Calculated properties

SnCrInCl$_{6}$ (P312); r2SCAN+U+rVV10; mean Bader basin volume V$_{Bader}$ of In 30.4 Å³; mean Bader basin volume V$_{Bader}$ of Cr 9.3 Å³; mean Bader basin volume V$_{Bader}$ of Sn 22.8 Å³; mean Bader basin volume V$_{Bader}$ of Cl 31.5 Å³